Simulation summary

WVN2 (space group R-3m, #166), at a pressure of 10 GPa by PET-OMAD-S (machine-learned potential) (remark: doubtful: it relaxed to a cell whose proportions differ from the given one's by over 8%) => volume 9 Å³/atom